Crystal	Space group	Case	Method	Remark	Result	experiment
cubic CTa	-	-	r2SCAN+SOC	-	electronic DOS in a window of about ±0.4 eV centered on the Fermi energy 0.305 states/eV per atom	-
InSbSe5Sn2	P21, monoclinic	Bi at the Sn position (2-fold site), 1 in 8	r2SCAN-L	doubtful: it includes the strain energy of another functional's geometry	substitution energy 0.6 eV	-
Fe13Ge3	Pm-3m, cubic	Ag at the Fe position (site 2 of 4), 1 in 26	r2SCAN meta-GGA	-	electronic DOS in a window of about ±0.4 eV centered on the Fermi energy 0.736 states/eV per atom; spin polarisation in the vicinity of the Fermi level -51.65 %; total spin magnetic moment of the cell 64.26 μB; maximum site-projected spin moment 2.870 μB	-
Fe2MgO8P2	P1, triclinic	neutral Mg interstitial, 26-atom cell, from the pure elements	GGA-PBEsol	doubtful: a reported test of magnetic order or of stability may not show what is said of it	defect formation enthalpy ΔHf -1.5 eV	-
Ga9Ni2Sr	P6/mmm, hexagonal	Cd at the Ga position (2-fold site), 1 in 18	r2SCAN meta-GGA	doubtful: the cell's symmetry or starting geometry may have kept it from a lower structure	average nearest-neighbor distance at the 2-coordinate dopant site 2.445 Å	-
BiSb2Te4	R-3m	sheet, 1 layer	HSE03	doubtful	electronic DOS in a window of about ±0.2 eV centered on the Fermi energy 0.507 states/eV per atom	-
B19′ PdTi (010) surface	-	6.8 Å film	r2SCAN meta-GGA	-	electronic DOS in a window of about ±0.2 eV centered on the Fermi energy 1.516 states/eV per atom	-
C5Nb2Ta2Ti	R3m, rhombohedral	neutral vacant C site (next to 3 Nb and 3 Ti), 40-atom cell	r2SCAN meta-GGA	-	avg. 1NN radial relaxation around the defect (+ outward, − inward) 0.084 Å; max. displacement of host atoms 0.093 Å	-
MgAl2GeN4	Pm	As substituting for N (next to 1 Al, 1 Ge and 2 Mg), 1 in 16	DFT-LDA	doubtful: it includes the strain energy of another functional's geometry	substitution energy 5.3 eV	-
NTi2Zn MAX phase	-	Hg at the Zn position, 25% Hg	LDA (VWN)	-	electronic DOS in a window of about ±0.4 eV centered on the Fermi energy 0.563 states/eV per atom	-
Mg2S4TeZn3 (11-20) surface	R3m, rhombohedral	7.9 Å film	WC	-	electron affinity 3.3 eV	-
ScTiRh	P4/nmm	Au substituting for Rh, 1 in 8	optB88-vdW	-	electronic DOS in a window of about ±0.4 eV centered on the Fermi energy 1.035 states/eV per atom	-
tetragonal O3W	P4/nmm, tetragonal	-	GGA-PBEsol	-	theoretical largest gap near EF 0.534 eV; theoretical energy gap between occupied and unoccupied states 0.534 eV	O3W (phase not stated): band gap = 2.8 eV (indirect, approximate)
Ag4BaMg2	I4/mmm, tetragonal	Cd at the Mg position, 1 in 8	HSE06 hybrid DFT	-	electronic DOS in a window of about ±0.4 eV centered on the Fermi energy 0.342 states/eV per atom	-
In3Ir2Sc3	P-62m, hexagonal	neutral Sc on the Ir site, 24-atom cell	MS-PBEl	-	electronic DOS in a window of about ±0.4 eV centered on the Fermi energy 0.583 states/eV per atom	-
BaRh2Si2	P21/c	Co substituting for Rh (site 2 of 2), 6.25% Co	HSE06 hybrid DFT	-	electronic DOS in a window of about ±0.4 eV centered on the Fermi energy 0.244 states/eV per atom	-